DFT results

Task: estimate the DFT-LDA result for Cl4OOsTl (C2/m, monoclinic).
Answer: formation energy per atom -1.1 eV/atom

Q: What does GGA-PBEsol give for BaNb4O12Sr (P2/m, monoclinic)?
A: The formation energy per atom is -2.9 eV/atom.